*CH3CH2C → *CH3CHC + *H on t-MoSi2(112) (tetragonal phase, Si-terminated) | harmonic transition-state theory on r2SCAN+rVV10//rev-vdW-DF2 (remark: the same calculation in rev-vdW-DF2 missed its lab check on barriers) | log10 of the forward rate constant in s⁻¹ at 200 °C 1.5 | log10 of the forward rate constant in s⁻¹ at 300 °C 3.5 | log10 of the forward rate constant in s⁻¹ at 400 °C 5.0
surface reaction CCHCO_ads → CHC_ads + CO_ads over Ru(10-15) | harmonic transition-state theory on optB88-vdW//rev-vdW-DF2 (remark: the same calculation in rev-vdW-DF2 missed its lab check on barriers) | log10 of the forward rate constant in s⁻¹ at 200 °C 11.7 | log10 of the forward rate constant in s⁻¹ at 300 °C 12.1 | log10 of the forward rate constant in s⁻¹ at 400 °C 12.3 | log10 of the reverse rate coefficient in s⁻¹ per surface site at 300 °C, for unit coverages of the reacting species 1.9
CHC(ads) → CH(ads) + C(ads) on Al-terminated Al3Ta(110) | harmonic transition-state theory on r2SCAN+rVV10//rev-vdW-DF2 (remark: the same calculation in rev-vdW-DF2 missed its lab check on barriers; the saddle has no imaginary mode on a rigid slab) | log10 of the forward rate constant in s⁻¹ at 200 °C 0.0 | log10 of the forward rate constant in s⁻¹ at 300 °C 2.3 | log10 of the forward rate constant in s⁻¹ at 400 °C 3.9 | log10 of the reverse rate coefficient in s⁻¹ per surface site at 300 °C, for unit coverages of the reacting species 9.6
surface reaction BH2OH_ads → BH2_ads + OH_ads over Mo(111) | harmonic transition-state theory on optB88-vdW//rev-vdW-DF2 (remark: the same calculation in rev-vdW-DF2 missed its lab check on barriers) | log10 of the forward rate constant in s⁻¹ at 200 °C 9.9 | log10 of the forward rate constant in s⁻¹ at 300 °C 10.5 | log10 of the forward rate constant in s⁻¹ at 400 °C 10.9 | log10 of the reverse rate coefficient in s⁻¹ per surface site at 300 °C, for unit coverages of the reacting species 5.8 | log10 of the reactive sticking probability at 300 °C 0.0
surface reaction Rh(hfac)(CO)2(ads) → Rh(CO)2(ads) + hfac(ads) on Rh(211), hfac: hexafluoroacetylacetonate | harmonic transition-state theory on rev-vdW-DF2 (remark: this method missed its lab check on barriers; DFT didn't follow the whole path) | log10 of the forward rate constant in s⁻¹ at 200 °C 7.2 | log10 of the forward rate constant in s⁻¹ at 300 °C 8.2 | log10 of the forward rate constant in s⁻¹ at 400 °C 8.9 | log10 of the reverse rate coefficient in s⁻¹ per surface site at 300 °C, for unit coverages of the reacting species 4.9 | log10 of the reactive sticking probability at 300 °C 0.0
the reaction CHCHCH* → CHCHC* + H* on Si-terminated tetragonal WSi2(112) | harmonic transition-state theory on rev-vdW-DF2 (remark: this method missed its lab check on barriers) | log10 of the forward rate constant in s⁻¹ at 200 °C 5.7 | log10 of the forward rate constant in s⁻¹ at 300 °C 7.0 | log10 of the forward rate constant in s⁻¹ at 400 °C 7.9 | log10 of the reverse rate coefficient in s⁻¹ per surface site at 300 °C, for unit coverages of the reacting species 1.6
the reaction C2H4* → CH2CH* + H* on Ir(111) precovered with 7.8 CH per nm², 1.03 nm² cell | harmonic transition-state theory on rev-vdW-DF2 (remark: this method missed its lab check on clean surfaces' barriers) | log10 of the forward rate constant in s⁻¹ at 200 °C 8.5 | log10 of the forward rate constant in s⁻¹ at 300 °C 9.2 | log10 of the forward rate constant in s⁻¹ at 400 °C 9.8 | log10 of the reverse rate coefficient in s⁻¹ per surface site at 300 °C, for unit coverages of the reacting species 8.7
TiI4(ads) + AlH3(ads) → AlH3I(ads) + TiI3(ads) on Al-terminated γ-TiAl(110) | harmonic transition-state theory on r2SCAN+rVV10//rev-vdW-DF2 (remark: the same calculation in rev-vdW-DF2 missed its lab check on barriers; the energy of spin polarization is rev-vdW-DF2's; an adsorbed state has a lower form, perhaps behind a barrier; only an estimate, as no saddle converged; the slab's lower magnetic state isn't used; further bonds break past the saddle) | log10 k_fwd (s⁻¹ per site, unit coverages) at 200 °C 12.2 | log10 k_fwd (s⁻¹ per site, unit coverages) at 300 °C 12.1 | log10 k_fwd (s⁻¹ per site, unit coverages) at 400 °C 12.0
formation of cyclo[CH2CH2CHCHCH2CHCHCH]* and O* from cyclo[CH(O)CH2CHCHCHCH2CH2CH]* on the Cu(111) facet | harmonic transition-state theory on r2SCAN+rVV10//rev-vdW-DF2 (remark: the same calculation in rev-vdW-DF2 missed its lab check on barriers) | log10 of the forward rate constant in s⁻¹ at 200 °C 4.0 | log10 of the forward rate constant in s⁻¹ at 300 °C 5.6 | log10 of the forward rate constant in s⁻¹ at 400 °C 6.8 | log10 of the reverse rate coefficient in s⁻¹ per surface site at 300 °C, for unit coverages of the reacting species 3.7
the reaction (CH3)3CN* + O* → CH3C(CH2)(CH3)N* + OH* on W(110) | harmonic transition-state theory on optB88-vdW//rev-vdW-DF2 (remark: the same calculation in rev-vdW-DF2 missed its lab check on barriers) | log10 k_fwd (s⁻¹ per site, unit coverages) at 200 °C -4.7 | log10 k_fwd (s⁻¹ per site, unit coverages) at 300 °C -1.7 | log10 k_fwd (s⁻¹ per site, unit coverages) at 400 °C 0.3 | log10 of the reverse rate coefficient in s⁻¹ per surface site at 300 °C, for unit coverages of the reacting species 8.1
Ta(NH3)I2* → TaI2* + NH3* on the N-terminated ε-TaN(10-11) surface | harmonic transition-state theory on r2SCAN+rVV10//rev-vdW-DF2 (remark: the same calculation in rev-vdW-DF2 missed its lab check on barriers) | log10 of the forward rate constant in s⁻¹ at 200 °C 0.6 | log10 of the forward rate constant in s⁻¹ at 300 °C 2.9 | log10 of the forward rate constant in s⁻¹ at 400 °C 4.6 | log10 of the reverse rate coefficient in s⁻¹ per surface site at 300 °C, for unit coverages of the reacting species 1.5